Calculated properties

GaN(10-10) with one NH2 on each surface Ga atom and one H on each surface N atom, O atom (in ClMoO2; bonded to Mo) of the adsorbed product of the step N-H* + MoO2Cl2 → N-MoO2Cl* + HCl, coverage 1.01 per nm²
functional: r2SCAN ΔSCF on r2SCAN+rVV10 geometries
remark: not checked against measurements; the product may have lower forms
initial-state contribution to the O 1s core-level shift relative to O bonded to Mo in gas-phase MoO2Cl2: -2.15 eV

corundum (Al2O3), gold substituting for aluminum, charge +2, atom: O with 3 Al at 1.88 to 2.01 Å and 1 Au at 1.98 Å, 2.0 Å from the defect
functional: r2SCAN ΔSCF
remark: such values missed their lab check
initial-state term of ΔEB(O 1s) (defective minus perfect crystal): 2.30 eV

adsorbate-free hexagonal La2O3(0001), surface O atom (bonded to 6 La; 2.1 Å below the surface's top heavy atom; one of 9 alike)
functional: r2SCAN ΔSCF on r2SCAN+rVV10 geometries
remark: its lab check passed, but had no case like this; the substrate's O line converged slowly
ΔBE_initial(O 1s) vs. substrate peak: -0.08 eV

Al2O3/SiO2/Si(001), O atom (bonded to 2 Si at 1.63 to 1.65 Å with an angle of 150°; 1.7 Å from the defect's centre; 0.1 Å into the amorphous SiO2 from the Si/SiO2 interface at the channel's lower face) at a Si dangling bond (backed by two Si and one O) (charge 0; spin moment 1 μB; 0.5 Å into the Si from the Si/SiO2 interface at the channel's lower face) in a stack
functional: PBEsol ΔSCF on HSE06 geometries
remark: atoms' shifts narrowly missed their lab check; one small model of the interface
O 1s core-level shift in the initial-state approximation, with respect to the same atom in the absence of the defect: 0.13 eV
O 1s chemical shift due to final-state effects, relative to the same atom in the defect-free system: -0.19 eV

wurtzite ZnO (P63mc), selenium substituting for oxygen, charge +2, atom: O with 1 Se at 1.94 Å and 3 Zn at 2.02 to 2.12 Å, 1.9 Å from the defect
functional: r2SCAN ΔSCF
remark: such values missed their lab check
initial-state term of ΔEB(O 1s) (defective minus perfect crystal): 2.37 eV

MgO(100) (clean surface), O atom (bonded to C, and to Mg of the surface; accepting an H bond from O) of intact adsorbed acetylacetone (enol), coverage 0.71 per nm²
functional: r2SCAN ΔSCF on r2SCAN+rVV10 geometries
remark: not checked against measurements; at best metastable, as a reacted form is lower
initial-state part of the O 1s shift (relative to O bonded to C in gaseous Hacac): 0.85 eV

hydroxylated m-HfO2(-111) slab with 2.3 singly coordinated and 2.3 bridge-bonded OH groups per nm² of surface, O atom (bonded to C, and to Hf of the surface; O-C 1.18 Å, O-surface Hf 2.43 Å) of intact adsorbed CoCp(CO)2, coverage 0.76 per nm²
functional: r2SCAN ΔSCF on r2SCAN+rVV10 geometries
remark: its lab check passed, but had no case like this; a bond of the surface opens
ΔBE_initial(O 1s) vs. substrate peak: 2.34 eV

SiO2/Si(110) stack (structure 2), O atom (bonded to 2 Si at 1.62 to 1.65 Å with an angle of 150°; 3.5 Å from the defect's centre; 0.1 Å into the amorphous SiO2 from the interface) at a Si dangling bond (backed by three Si, a centre of the Pb family) (charge 0; spin moment 1 μB; 1.2 Å into the Si from the interface) in a stack
functional: PBEsol ΔSCF on HSE06 geometries
remark: atoms' shifts narrowly missed their lab check; one small model of the interface
initial-state component of the O 1s binding-energy shift, referenced to the average peak position inside the pristine a-SiO2: 0.07 eV
total minus initial-state O 1s BE shift, both measured from the mean line inside the amorphous SiO2 with the defect absent: -1.08 eV

bare Si0.5Ge0.5(100), with buckled dimers (p(2×2)), O atom (in ClMoO2; bonded to Mo) of reacted MoO2Cl2 (split into ClMoO2 (on Ge and Si) and Cl (on Si)), coverage 0.82 per nm²
functional: r2SCAN ΔSCF on r2SCAN+rVV10 geometries
remark: not checked against measurements; one random arrangement of the alloy; other products may be lower
initial-state contribution to the O 1s core-level shift relative to O bonded to Mo in gas-phase MoO2Cl2: 0.17 eV

amorphous SiO2 after drying, with 1.4 free OH/nm² and exposed, strained Si centers, O atom (bonded to H and C; donating an H bond to O) of intact adsorbed CF3COOH, coverage 0.69 per nm²
functional: r2SCAN ΔSCF on r2SCAN+rVV10 geometries
remark: its lab check passed, but had no case like this; one small patch, and a learned potential made the glass; the surface is metastable, as it has a lower form; at best metastable, as a reacted form is lower
ΔBE_initial(O 1s) vs. substrate peak: 2.84 eV

hydroxylated anatase TiO2 (001) facet with 4.7 singly coordinated OH groups per nm², O atom (in C9H21O6Ti; bonded to 2 O) of the adsorbed product of the step O-Ti(OiPr)3* + O3 → O-Ti(OiPr)2(OCMe2-OOOH)* (earlier: Ti(OiPr)4 binds at O-H and loses OiPr as iPrOH), coverage 0.78 per nm²
functional: r2SCAN ΔSCF on r2SCAN+rVV10 geometries
remark: not checked against measurements; the real surface's full reconstruction is left out; the product may have lower forms
initial-state part of the O 1s shift (relative to O bonded to 2 O in gaseous O3): -4.73 eV

amorphous SiO2 with a monoclinic HfO2(001) overlayer, O atom (bonded to 2 Si at 1.62 to 1.64 Å with an angle of 135°; 5.5 Å from the defect's centre; 3.7 Å into the amorphous SiO2 from the interface) at an O vacancy (charge -1; spin moment 1 μB; 0.5 Å into the monoclinic HfO2 from the interface) in a stack
functional: PBEsol ΔSCF on HSE06 geometries
remark: atoms' shifts narrowly missed their lab check; one small model of the interface
O 1s core-level shift in the initial-state approximation, with respect to the same atom in the absence of the defect: -0.54 eV
O 1s chemical shift due to final-state effects, relative to the same atom in the defect-free system: 0.02 eV

bare (100)-oriented silicon surface with asymmetric dimers in a primitive (2×2) pattern, O atom (bonded to S, and to Si of the surface) of intact adsorbed SOCl2, coverage 0.85 per nm²
functional: r2SCAN ΔSCF on r2SCAN+rVV10 geometries
remark: not checked against measurements; at best metastable, as a reacted form is lower; a bond of the surface opens
initial-state contribution to the O 1s core-level shift relative to O bonded to S in gas-phase SOCl2: 0.56 eV

H-terminated 4H-SiC(0001) (one H per surface Si), O atom (in HO2; bonded to H and O) of reacted O3 (split into OH (with H from the slab, on Si) and HO2 (with H from the slab, on Si)), coverage 1.02 per nm²
functional: r2SCAN ΔSCF on r2SCAN+rVV10 geometries
remark: not checked against measurements; other products may be lower
O 1s core-level shift in the initial-state approximation (referenced to O bonded to O in gas-phase O3): -0.76 eV

SiO2 on the (0001) and (000-1) surfaces of 4H-SiC, O atom (bonded to 2 Si at 1.61 to 1.67 Å with an angle of 118°; 1.7 Å from the defect's centre; 3.0 Å into the amorphous SiO2 from the interface at the Si face (0001) of 4H-SiC) at a Si dangling bond (backed by three O) (charge 0; spin moment 1 μB; 4.6 Å into the amorphous SiO2 from the interface at the Si face (0001) of 4H-SiC) in a stack
functional: PBEsol ΔSCF on HSE06 geometries
remark: atoms' shifts narrowly missed their lab check; one small model of the interface
O 1s core-level shift in the initial-state approximation, with respect to the same atom in the absence of the defect: 0.08 eV
O 1s chemical shift due to final-state effects, relative to the same atom in the defect-free system: -0.18 eV

AlN(10-10) (clean surface), O atom (bonded to C) of intact adsorbed CO, coverage 1.08 per nm²
functional: r2SCAN ΔSCF on r2SCAN+rVV10 geometries
remark: not checked against measurements
initial-state contribution to the O 1s core-level shift relative to O bonded to C in gas-phase CO: 0.44 eV